Within r²SCAN, P-4m2 InAlP2 with 3.4×10²⁰ C atoms/cm³ occupying 3.12% of the In positions (ordered alloy, periodic array of neutral dopants, at the undoped r2SCAN lattice, site symmetry m, no spin-orbit coupling) (remark: not checked against measurements; another form is close in energy, and other methods may prefer it) is found to have a calculated average energy of the lowest majority-spin dopant band in the gap above the VB edge of 0.32 eV, a calculated minimum energy of the lowest spin-majority impurity band in the band gap, measured from the valence band maximum of 0.25 eV, a calculated E_top − E_VBM of the lowest majority-spin in-gap impurity band of 0.35 eV, an occupancy f of the lowest majority-spin impurity band (IB) in the gap of 100 %, a C character of the lowest majority spin in-gap impurity band of 30 % and a C-neighbor weight of the lowest impurity band in the majority-spin gap of 30 %.
Within LAK on r2SCAN geometries, P-4m2 Si3Ge with 7.5×10²⁰ Mn atoms/cm³ occupying 2.08% of the Si positions (ordered alloy, periodic array of neutral dopants, site beside 2 Si and 2 Ge, at the undoped r2SCAN lattice, site symmetry mm2, no spin-orbit coupling) (remark: not checked against measurements; another form is close in energy, and other methods may prefer it; its carriers are neither clearly free nor bound; the valence band edge is ill-defined) is found to have a calculated average energy of the lowest majority-spin dopant band in the gap above the VB edge of 0.17 eV, a calculated minimum energy of the lowest spin-majority impurity band in the band gap, measured from the valence band maximum of 0.04 eV, a calculated E_top − E_VBM of the lowest majority-spin in-gap impurity band of 0.44 eV, an occupancy f of the lowest majority-spin impurity band (IB) in the gap of 89 %, a Mn character of the lowest majority spin in-gap impurity band of 24 % and a Mn-neighbor weight of the lowest impurity band in the majority-spin gap of 26 %.
Within r²SCAN, P63mc 4H-SiC with 2.78% V occupancy of the Si sublattice (1.3×10²¹ cm⁻³) (periodic array of neutral dopants, site beside 4 C (quasi-cubic), at the undoped r2SCAN lattice, site symmetry m, no spin-orbit coupling) (remark: not checked against measurements; another form is close in energy, and other methods may prefer it) is found to have a calculated average energy of the lowest majority-spin dopant band in the gap above the VB edge of 1.17 eV, a calculated minimum energy of the lowest spin-majority impurity band in the band gap, measured from the valence band maximum of 1.08 eV, a calculated E_top − E_VBM of the lowest majority-spin in-gap impurity band of 1.29 eV, an occupancy f of the lowest majority-spin impurity band (IB) in the gap of 100 %, a V character of the lowest majority spin in-gap impurity band of 82 % and a V-neighbor weight of the lowest impurity band in the majority-spin gap of 4 %.
Within r²SCAN, 4H-SiC (P63mc) with V on 2.78% of the C sites (1.3×10²¹ cm⁻³) (periodic array of neutral dopants, site beside 4 Si (hexagonal), at the undoped r2SCAN lattice, site symmetry m, no spin-orbit coupling) (remark: not checked against measurements; another form is close in energy, and other methods may prefer it) is found to have a calculated average energy of the lowest majority-spin dopant band in the gap above the VB edge of 0.34 eV, a calculated minimum energy of the lowest spin-majority impurity band in the band gap, measured from the valence band maximum of 0.26 eV, a calculated E_top − E_VBM of the lowest majority-spin in-gap impurity band of 0.41 eV, an occupancy f of the lowest majority-spin impurity band (IB) in the gap of 100 %, a V character of the lowest majority spin in-gap impurity band of 48 % and a V-neighbor weight of the lowest impurity band in the majority-spin gap of 18 %.